a free-standing (010) film of 6 cation layers cut from monoclinic (P21/c) ZrO2 (with 4 H2O taken up on each face per 27 Å² cell) was studied in r2SCAN+rVV10 (remark: not checked against measurements), where its average Bader charge on the cations of cation plane 1, counting inwards from the surface (mean of the two sides) equals 2.70 e, its average Bader charge on the cations of cation plane 2, counting inwards from the surface (mean of the two sides) equals 2.67 e and its average Bader charge on the cations of cation plane 3, counting inwards from the surface (mean of the two sides) equals 2.67 e.
an isolated slab with 5 metal-atom layers built from bulk P42/nmc Hf₀.₅Zr₀.₅O₂ in the (101) orientation (indexing cell 3.6 × 3.6 × 5.2 Å, alternate-plane Hf/Zr order, substitution per face: 2 NH for O per 45 Å²) was studied in r2SCAN+rVV10 (remark: not checked against measurements; sensitive to the arrangement of H), where its mean QTAIM charge of the cations in cation plane 1 from the surface with the higher vacuum level equals 2.63 e, its mean QTAIM charge of the cations in cation plane 2 from the surface with the higher vacuum level equals 2.69 e, its mean QTAIM charge of the cations in cation plane 3 from the surface with the higher vacuum level equals 2.69 e, its mean QTAIM charge of the cations in cation plane 4 from the surface with the higher vacuum level equals 2.69 e and its mean QTAIM charge of the cations in cation plane 5 from the surface with the higher vacuum level equals 2.62 e.
a freestanding polar orthorhombic (Pmn2_1) HfO₂ (101) slab with 6 cation layers (indexed on a 3.4 × 5.1 × 3.8 Å cell, with 1 × (OH⁻ added on the positive face and H⁺ added on the negative face) per 26 Å² cell, faces named by its polarization as cut) was studied in r2SCAN+rVV10 (remark: not checked against measurements; the film left that phase as it relaxed, and what it became depends on the search), where its mean cation q_Bader (cation layer 1 from the +P face) equals 2.62 e, its mean cation q_Bader (cation layer 2 from the +P face) equals 2.66 e, its mean cation q_Bader (cation layer 3 from the +P face) equals 2.66 e, its mean cation q_Bader (cation layer 4 from the +P face) equals 2.66 e, its mean cation q_Bader (cation layer 5 from the +P face) equals 2.65 e and its mean cation q_Bader (cation layer 6 from the +P face) equals 2.60 e.